Computed values

rev-vdW-DF2 gives atomic bromine adsorbed on ZrAl3(110) (D0_23 structure, Al termination) (in-plane cell area 1.47 nm²) (remark: not checked against measurements) a mean formation energy per adsorbate at 0.7 per nm², against Br2(g) of -2.38 eV, a mean formation energy per adsorbate at 2.7 per nm², against Br2(g) of -2.28 eV, a mean formation energy per adsorbate at 4.1 per nm², against Br2(g) of -2.18 eV, a mean formation energy per adsorbate at 5.4 per nm², against Br2(g) of -2.08 eV, a mean formation energy per adsorbate at 6.8 per nm², against Br2(g) of -2.01 eV and a mean formation energy per adsorbate at 8.2 per nm², against Br2(g) of -1.89 eV. rev-vdW-DF2 predicts that a MeCp adlayer on the Ir(100) surface (in-plane cell area 1.86 nm²) (remark: not checked against measurements) has an E_f per adsorbate at 0.5 nm⁻² (average, referenced to CH4(g) and H2(g)) of 3.27 eV, an E_f per adsorbate at 1.1 nm⁻² (average, referenced to CH4(g) and H2(g)) of 3.32 eV, an E_f per adsorbate at 1.6 nm⁻² (average, referenced to CH4(g) and H2(g)) of 3.37 eV, an E_f per adsorbate at 2.1 nm⁻² (average, referenced to CH4(g) and H2(g)) of 3.42 eV and an E_f per adsorbate at 2.7 nm⁻² (average, referenced to CH4(g) and H2(g)) of 3.51 eV. optB88-vdW//rev-vdW-DF2 predicts that the Rh(100) surface with a cyclopentadienyl adlayer (in-plane cell area 1.16 nm²) (remark: not checked against measurements; a forced packing, past saturation) has an E_f per adsorbate at 4.3 nm⁻² (average, referenced to CH4(g) and H2(g)) of 4.50 eV. r²SCAN+rVV10//rev-vdW-DF2 predicts that CH2CHCH2 adlayer on Al-terminated Ni2Al3(10-11) (in-plane cell area 1.21 nm²) (remark: not checked against measurements) has an E_f per adsorbate at 6.6 nm⁻² (average, referenced to CH4(g) and H2(g)) of 3.18 eV and an E_f per adsorbate at 7.4 nm⁻² (average, referenced to CH4(g) and H2(g)) of 3.38 eV.